alpha-quartz germanium dioxide in P3121, F_O–H_i center; r2SCAN meta-GGA (remark: F_O–H_i(-2) has rearranged away from the named sites; the host may rearrange around F_O–H_i(-2); at or just beyond a band edge in HSE06); E(2-/0) - E_VBM 4.63 eV
Cu2HfP2 in P-3m1, (10-11) surface plane, terminated by Cu over P; r2SCAN meta-GGA; direction-averaged surface stress (tensile positive) 0.0 N/m
Sn2MgO3 in Pnma, Mg_Sn defect, multiplicity 4, Wyckoff letter c, fractional position 0.27, 0.25, 0.5; r2SCAN with HSE06 band edges (remark: further charges may be stable); ZPL (h⁺ capture at q = -2) 1.30 eV; dFC (hole capture, initial charge state -2) 0.70 eV; avg. phonon energy (h⁺ capture at q = -2) 28 meV; lower bound to the Huang-Rhys S factor for hole capture at a centre in charge state -2 25.4; classical hole capture barrier from the configuration coordinate diagram (initial charge -2) 0.13 eV; emission peak energy for radiative hole capture in charge state -2 0.60 eV
CsOH·2H2O in Pca21, (110) surface, ending in 2 H (out of OH2) over OH3 (out of O2H4), half a plane of H, OH (out of O2H4), O (out of OH2) and OH; r2SCAN meta-GGA; surface energy per unit area 0.25 J/m²
GaLiSiO4 in Pna21, (110) surface plane, terminated by Li over O and LiO, from the bulk band edges; r2SCAN meta-GGA; ionisation energy 7.80 eV
B1 strontium sulfide, Va_S defect, growth conditions giving the lowest defect formation energy; r2SCAN+rVV10 with HSE06 band edges (remark: further charges may be stable); defect formation energy with EF halfway between the VBM and CBM -0.72 eV
Pt2KS3 in R-3m, P_S defect; HSE06 hybrid DFT; E(0/+) - E_VBM 0.57 eV; E_CBM - E(0/+) 1.55 eV; E(-/0) - E_VBM 1.19 eV; E_CBM - E(-/0) 0.92 eV
monoclinic silicon arsenide; r2SCAN+rVV10; shortest Si–Si bond length 2.33 Å; Si–As nearest-neighbor distance 2.37 Å
Ca2Sr2As2O in I4/mmm, (116) surface plane, terminated by a half-occupied layer of Sr2O over As; r2SCAN+rVV10; outward shift δz of outer O atoms with respect to mid-slab -0.37 Å; outward shift δz of outer Sr atoms with respect to mid-slab -0.20 Å
PdCaSr in P21/m; r2SCAN+rVV10; energy cost of exfoliation per unit area (ΔE_exf) 49.1 meV/Å²; layer exfoliation energy (ΔE_exf) 211 meV/atom; monolayer DOS at EF 0.34 per eV per atom; work function of the layer 2.77 eV; net magnetisation M of the isolated layer 0.10 μB per formula unit
BiTa3O9 in P21/m, O vacancy, site 2e at 0.09 0.25 0.98; HSE06 hybrid DFT (remark: further charges may be stable; By its imaginary polar vibration the perfect crystal would distort at 0 K, and these numbers are for the undistorted form); E(+/2+) - E_VBM 4.25 eV; E_CBM - E(+/2+) 0.00 eV
tantalum pentoxide in Cm, Ti_Ta defect, on the 2a site, fractional coordinates 0.48, 0, 0.45; r2SCAN with HSE06 band edges; number of unpaired electrons per defect of charge +1 0.00; number of unpaired electrons per defect of charge 0 1; number of unpaired electrons per defect of charge -1 0.00; number of unpaired electrons per defect of charge -2 1
Sr2NiWO6 in I4/m, (001) surface, ending in NiWO4 over Sr2O2, from the bulk band edges; HSE06 hybrid DFT; ionisation energy 7.00 eV
Au5Sr in P6/mmm, (10-10) surface plane, terminated by Au over 2 Au and, on the other side, terminated by SrAu over Au; r2SCAN meta-GGA; averaged surface energy E_surf 0.88 J/m²; mean tensile surface stress averaged over in-plane directions 1.4 N/m
PbFCl-type yttrium fluorosulfide, S_i defect, growth conditions giving the lowest defect formation energy; r2SCAN with HSE06 band edges (remark: further charges may be stable); formation energy (charge +4, Fermi level at VBM) 2.06 eV; formation energy (charge +3, Fermi level at VBM) 2.12 eV; formation energy (charge +2, Fermi level at VBM) 2.37 eV; formation energy (charge +1, Fermi level at VBM) 2.96 eV; formation energy (charge 0, Fermi level at VBM) 3.78 eV
InAsSe3 in C2/m, H_i defect; HSE06 hybrid DFT (remark: further charges may be stable); E(-/+) - E_VBM 0.73 eV; E_CBM - E(-/+) 0.14 eV